Relaxed structures from a DFT study of C on O's site next to a vacancy of O in HfZrO4 (Pc); polar orthorhombic phase, Hf and Zr in alternate (001) planes, at a 3-fold site of O

They can include metastable forms, forms that only their symmetry keeps from distorting, and reference structures, such as a clean host or a free molecule. Many lattices were held, and may come from another functional. Learned potentials proposed many of the starting structures, and made any amorphous part.

A supercell with the defect (1 C, 16 Hf, 62 O and 16 Zr atoms, charge +3, net moment 1 μB), relaxed in r2SCAN:
95
Lattice="10.5309 0 -0.0159 -0.0154 5.0511 10.1562 5.2654 -10.1022 -0.008" pbc="T T T"
Hf 5.454 -8.896 0.006
Hf 10.708 -8.926 0.029
Hf 8.084 -6.264 0.041
Hf 13.333 -6.211 -0.014
Hf 5.427 -3.881 -0.008
Hf 2.832 -1.176 0.025
O 11.938 -5.233 1.232
O 4.049 -4.875 1.244
O 6.707 -0.232 1.238
O 9.325 0.166 1.22
O 6.684 -5.239 1.263
O 9.317 -4.863 1.258
O 1.422 -0.19 1.272
O 4.074 0.177 1.282
O 8.615 -2.193 1.737
O 5.937 -7.931 1.818
O 8.605 -7.234 1.825
O 13.839 -7.203 1.822
O 5.967 -2.876 1.777
O 11.231 -2.87 1.756
O 3.358 -2.169 1.808
O 11.273 -7.958 1.872
Zr 7.821 1.103 2.387
Zr 5.112 -6.212 2.535
Zr 10.373 -6.239 2.509
Zr 7.748 -3.869 2.522
Zr 13.004 -3.852 2.474
Zr 10.385 -1.2 2.531
Zr 2.451 1.17 2.546
Zr 5.131 -1.194 2.558
O 11.806 -5.28 3.788
O 6.504 -5.24 3.831
O 9.149 -4.865 3.813
O 3.937 -4.735 3.778
O 1.204 -0.189 3.827
O 6.527 0.005 3.798
O 3.816 0.171 3.819
O 9.104 0.21 3.789
O 9.86 -7.259 4.35
O 14.877 -7.269 4.34
O 12.429 -2.878 4.32
O 7.141 -2.8 4.322
O 7.128 -7.884 4.352
O 9.785 -2.184 4.353
O 4.572 -2.13 4.409
Hf 13.357 -6.018 4.997
Hf 10.673 1.19 5.048
Hf 8.087 -6.223 5.06
Hf 5.473 -3.852 5.075
Hf 10.698 -3.865 5.055
Hf 2.762 -1.191 5.076
Hf 8.062 -1.135 5.067
Hf 5.3 1.094 5.06
C 7.173 2.332 5.962
O 6.743 -5.218 6.341
O 14.586 -5.044 6.331
O 9.318 -4.828 6.341
O 11.922 -0.165 6.326
O 9.296 0.207 6.341
O 11.953 -5.218 6.352
O 6.594 -0.276 6.35
O 4.004 0.184 6.355
O 6.033 2.208 6.776
O 11.119 2.21 6.837
O 5.908 -2.954 6.937
O 11.206 -2.884 6.872
O 3.3 -2.207 6.867
O 8.562 -2.124 6.882
O 3.357 2.866 6.868
Zr 10.307 -6.133 7.645
Zr 7.756 -3.816 7.616
Zr 5.056 -1.222 7.613
Zr 10.382 -1.195 7.605
Zr 2.438 1.192 7.622
Zr 5.262 -6.166 7.692
Zr 12.986 -3.859 7.657
Zr 7.732 0.979 7.697
O 6.527 -5.215 8.922
O 11.74 -5.235 8.897
O 9.124 -4.858 8.898
O 14.406 -4.889 8.868
O 6.462 -0.222 8.9
O 11.742 -0.178 8.881
O 9.127 0.118 8.919
O 3.827 0.194 8.882
O 9.699 2.767 9.237
O 7.127 2.188 9.336
O 4.511 -2.194 9.446
O 9.808 -2.216 9.448
O 1.839 2.244 9.402
O 4.51 2.845 9.398
O 7.168 -2.865 9.458
O 12.436 -2.876 9.461
Hf 10.677 1.16 10.129
Hf 8.055 3.833 10.101

A supercell with the defect (1 C, 16 Hf, 62 O and 16 Zr atoms, charge +3, net moment 1 μB), relaxed in HSE06:
95
Lattice="10.5309 0 -0.0159 -0.0154 5.0511 10.1562 5.2654 -10.1022 -0.008" pbc="T T T"
Hf 5.456 -8.886 0.018
Hf 10.706 -8.919 0.039
Hf 13.334 -6.215 -0.006
Hf 5.427 -3.874 0
Hf 2.828 -1.179 0.034
Hf 8.084 -6.269 0.051
O 11.949 -5.22 1.239
O 4.06 -4.885 1.249
O 6.721 -0.221 1.239
O 9.336 0.158 1.229
O 6.696 -5.227 1.269
O 9.329 -4.875 1.265
O 1.436 -0.176 1.281
O 4.087 0.165 1.289
O 11.246 -2.853 1.743
O 8.63 -2.208 1.723
O 5.955 -7.911 1.808
O 8.623 -7.252 1.813
O 13.857 -7.223 1.804
O 5.982 -2.862 1.766
O 3.37 -2.184 1.796
O 11.29 -7.943 1.862
Zr 7.824 1.097 2.389
Zr 5.108 -6.211 2.543
Zr 10.37 -6.242 2.519
Zr 7.748 -3.867 2.529
Zr 13.002 -3.848 2.481
Zr 10.384 -1.203 2.539
Zr 5.129 -1.198 2.563
Zr 2.449 1.173 2.559
O 11.802 -5.274 3.794
O 6.495 -5.228 3.832
O 9.139 -4.878 3.816
O 3.927 -4.743 3.778
O 1.191 -0.177 3.829
O 6.512 0.015 3.794
O 3.807 0.162 3.825
O 9.092 0.196 3.791
O 7.12 -7.875 4.34
O 9.856 -7.272 4.337
O 14.866 -7.274 4.327
O 12.419 -2.868 4.304
O 7.134 -2.791 4.307
O 9.778 -2.196 4.335
O 4.564 -2.139 4.392
Hf 13.356 -6.015 5.007
Hf 8.085 -6.227 5.071
Hf 10.698 -3.861 5.067
Hf 5.474 -3.847 5.079
Hf 2.759 -1.196 5.086
Hf 8.063 -1.142 5.075
Hf 5.295 1.091 5.066
Hf 10.669 1.197 5.057
C 7.172 2.331 5.967
O 6.754 -5.208 6.35
O 14.601 -5.063 6.332
O 9.329 -4.839 6.349
O 11.929 -0.153 6.332
O 9.3 0.2 6.349
O 11.965 -5.204 6.361
O 6.598 -0.274 6.355
O 4.01 0.171 6.36
O 6.04 2.213 6.771
O 11.125 2.227 6.826
O 5.923 -2.939 6.921
O 11.217 -2.863 6.857
O 3.313 -2.226 6.854
O 8.575 -2.14 6.868
O 3.365 2.852 6.858
Zr 7.754 -3.814 7.624
Zr 5.054 -1.225 7.619
Zr 10.377 -1.195 7.615
Zr 2.437 1.193 7.63
Zr 5.265 -6.164 7.703
Zr 10.303 -6.138 7.659
Zr 12.979 -3.854 7.669
Zr 7.723 0.975 7.7
O 6.515 -5.199 8.927
O 11.724 -5.221 8.899
O 9.11 -4.872 8.899
O 14.391 -4.9 8.867
O 6.444 -0.208 8.9
O 11.726 -0.164 8.883
O 9.109 0.108 8.921
O 3.811 0.183 8.884
O 9.696 2.761 9.226
O 7.121 2.197 9.322
O 7.158 -2.85 9.442
O 12.422 -2.861 9.444
O 4.501 -2.206 9.429
O 9.797 -2.227 9.43
O 1.83 2.258 9.384
O 4.502 2.837 9.388
Hf 10.676 1.167 10.137
Hf 8.057 3.825 10.105

A supercell with the defect (1 C, 16 Hf, 62 O and 16 Zr atoms, charge +3, net moment 1 μB), relaxed in PBEsol:
95
Lattice="10.5309 0 -0.0159 -0.0154 5.0511 10.1562 5.2654 -10.1022 -0.008" pbc="T T T"
Hf 5.455 -8.895 0.004
Hf 10.71 -8.926 0.029
Hf 8.088 -6.266 0.041
Hf 13.335 -6.212 -0.016
Hf 2.833 -1.179 0.025
O 11.939 -5.235 1.241
O 4.05 -4.878 1.249
O 6.706 -0.234 1.242
O 9.326 0.163 1.225
O 6.684 -5.24 1.27
O 9.318 -4.866 1.266
O 1.421 -0.192 1.278
O 4.073 0.176 1.289
O 8.619 -2.197 1.737
O 5.943 -7.928 1.815
O 8.613 -7.241 1.823
O 13.847 -7.211 1.816
O 5.972 -2.874 1.774
O 11.236 -2.868 1.756
O 3.363 -2.174 1.806
O 11.278 -7.956 1.868
Zr 7.82 1.098 2.385
Zr 5.109 -6.211 2.534
Zr 10.372 -6.24 2.511
Zr 7.745 -3.872 2.522
Zr 13.001 -3.855 2.473
Zr 10.382 -1.199 2.528
Zr 2.446 1.168 2.543
Zr 5.129 -1.193 2.554
O 11.803 -5.277 3.791
O 6.503 -5.242 3.834
O 9.147 -4.867 3.816
O 3.938 -4.733 3.777
O 1.202 -0.19 3.829
O 6.528 0 3.797
O 3.814 0.171 3.819
O 9.104 0.21 3.79
O 7.129 -7.887 4.346
O 9.863 -7.257 4.349
O 14.876 -7.267 4.336
O 12.431 -2.882 4.316
O 7.144 -2.804 4.317
O 9.786 -2.182 4.348
O 4.574 -2.126 4.403
Hf 13.357 -6.018 5
Hf 10.674 1.191 5.047
Hf 8.088 -6.225 5.06
Hf 5.474 -3.852 5.073
Hf 10.699 -3.866 5.053
Hf 2.762 -1.191 5.074
Hf 8.063 -1.135 5.063
Hf 5.299 1.09 5.057
C 7.163 2.336 5.971
O 6.74 -5.217 6.347
O 14.582 -5.039 6.337
O 9.311 -4.822 6.347
O 11.919 -0.165 6.333
O 9.295 0.207 6.346
O 11.947 -5.223 6.36
O 6.588 -0.277 6.355
O 4 0.185 6.359
O 6.034 2.213 6.777
O 11.125 2.214 6.837
O 5.913 -2.948 6.934
O 11.209 -2.883 6.869
O 3.302 -2.211 6.864
O 8.563 -2.123 6.881
O 3.361 2.865 6.869
Zr 10.298 -6.125 7.646
Zr 7.75 -3.815 7.613
Zr 5.049 -1.218 7.611
Zr 10.379 -1.194 7.603
Zr 2.432 1.192 7.621
Zr 5.257 -6.163 7.692
Zr 12.982 -3.861 7.655
Zr 7.727 0.969 7.694
O 6.525 -5.215 8.925
O 11.737 -5.236 8.901
O 9.121 -4.857 8.901
O 14.404 -4.889 8.87
O 6.46 -0.227 8.903
O 11.741 -0.181 8.884
O 9.128 0.12 8.922
O 3.825 0.195 8.884
O 9.709 2.773 9.242
O 7.132 2.182 9.33
O 4.511 -2.192 9.438
O 9.809 -2.214 9.439
O 1.843 2.238 9.401
O 4.513 2.848 9.395
O 7.171 -2.869 9.454
O 12.438 -2.88 9.455
Hf 5.414 1.17 10.146
Hf 10.679 1.158 10.13
Hf 8.057 3.829 10.099

A supercell with the defect (1 C, 16 Hf, 62 O and 16 Zr atoms, charge +3, net moment 1 μB), relaxed in RPBE:
95
Lattice="10.5309 0 -0.0159 -0.0154 5.0511 10.1562 5.2654 -10.1022 -0.008" pbc="T T T"
Hf 5.454 -8.902 -0.007
Hf 10.711 -8.929 0.021
Hf 8.085 -6.265 0.031
Hf 2.835 -1.179 0.017
O 11.922 -5.246 1.229
O 4.034 -4.863 1.241
O 6.691 -0.244 1.241
O 9.312 0.174 1.214
O 6.668 -5.252 1.259
O 9.301 -4.851 1.254
O 1.406 -0.206 1.265
O 4.06 0.188 1.28
O 5.92 -7.946 1.836
O 8.589 -7.223 1.846
O 5.956 -2.885 1.793
O 11.22 -2.879 1.774
O 3.349 -2.158 1.829
O 8.604 -2.184 1.756
O 11.258 -7.971 1.894
O 13.817 -7.185 1.854
Zr 7.814 1.108 2.385
Zr 5.107 -6.211 2.524
Zr 10.368 -6.237 2.497
Zr 7.74 -3.875 2.513
Zr 13 -3.857 2.465
Zr 10.378 -1.196 2.521
Zr 2.446 1.163 2.531
Zr 5.13 -1.188 2.552
O 6.507 -5.258 3.822
O 11.806 -5.289 3.772
O 9.154 -4.85 3.802
O 3.944 -4.724 3.77
O 1.214 -0.206 3.817
O 6.541 -0.003 3.795
O 3.825 0.185 3.807
O 9.109 0.226 3.782
O 14.891 -7.262 4.349
O 12.451 -2.901 4.337
O 7.16 -2.822 4.335
O 7.147 -7.907 4.363
O 9.883 -7.233 4.365
O 9.804 -2.162 4.369
O 4.595 -2.108 4.425
Hf 8.089 -6.225 5.047
Hf 13.35 -6.033 4.981
Hf 10.698 -3.867 5.044
Hf 10.677 1.186 5.038
Hf 5.471 -3.856 5.07
Hf 2.766 -1.189 5.067
Hf 8.062 -1.133 5.06
Hf 5.31 1.102 5.052
C 7.18 2.322 5.965
O 6.728 -5.231 6.333
O 11.937 -5.24 6.347
O 14.561 -5.037 6.33
O 9.3 -4.813 6.335
O 6.585 -0.285 6.349
O 11.914 -0.18 6.325
O 9.292 0.213 6.337
O 3.997 0.199 6.351
O 6.042 2.207 6.791
O 11.196 -2.904 6.894
O 3.29 -2.198 6.886
O 8.549 -2.114 6.906
O 11.111 2.197 6.853
O 3.353 2.874 6.882
O 5.893 -2.969 6.959
Zr 10.302 -6.124 7.631
Zr 12.986 -3.87 7.641
Zr 7.75 -3.822 7.605
Zr 5.054 -1.217 7.605
Zr 10.383 -1.198 7.595
Zr 2.436 1.189 7.611
Zr 5.249 -6.166 7.673
Zr 7.74 0.977 7.689
O 11.752 -5.254 8.888
O 6.534 -5.239 8.908
O 14.415 -4.876 8.859
O 9.134 -4.843 8.889
O 6.475 -0.241 8.893
O 11.755 -0.198 8.871
O 9.143 0.128 8.91
O 3.839 0.208 8.872
O 9.708 2.778 9.237
O 7.145 2.169 9.345
O 1.861 2.216 9.42
O 4.528 2.861 9.403
O 7.191 -2.894 9.473
O 12.462 -2.904 9.478
O 4.533 -2.17 9.465
O 9.831 -2.194 9.467
Hf 13.317 -1.161 10.132
Hf 5.413 1.167 10.138
Hf 10.68 1.157 10.12
Hf 8.055 3.835 10.096
